Within PBE, a (110) thin film of AgCuNiSn (thickness of about 9 Å, with substitution of the outermost Sn by Au) is found to have a WF of 4.63 eV.
Within PBE, ordered SrTe$_{0.5}$Se$_{0.5}$ (P4/mmm) is found to have a G$_H$ of 24.67 GPa, a Young's modulus (Voigt–Reuss–Hill average) of 60.68 GPa, a VRH Poisson's ratio of 0.230, a polycrystalline longitudinal sound velocity of 3.933 km/s, a speed of sound (shear waves, polycrystal) of 2.329 km/s and an elastic Debye temperature θ$_D$ of 235.1 K.
Within PBE, the (11$\bar{2}$0) ordered Sc$_{0.75}$Al$_{0.25}$N surface (R$\bar{3}$m) (7.8 Å slab) is found to have an ionization potential (IP) of 3.37 eV.
Within PBEsol, TiNiSi$_4$ (R$\bar{3}$m) is found to have a formation energy of -0.42 eV/atom.